Within GGA-PBEsol, Mg₂SnSiN₄ [I-42m] (uniaxial [100] strain of -1.5%) is found to have a theoretical smallest direct gap of 1.831 eV.